vacancy-ordered double perovskite PtCs2Cl6 by r2SCAN => lattice parameter along the a axis 10.31 Å, volumetric mass density 4.077 g/cm3, mean nearest-neighbour (NN) spacing 2.632 Å [measured: a = 10.2 Å (K2PtCl6 type), density = 4.197 g/cm³]
Cu3Au-type Cu3Pd by PBEsol => lattice parameter along the a axis 3.657 Å, volumetric mass density 10.09 g/cm3, mean nearest-neighbour (NN) spacing 2.586 Å, mean interatomic distance between palladium and its 12 nearest neighbouring atoms 2.586 Å [measured: a = 3.662 Å (α', ordered Cu3Au type)]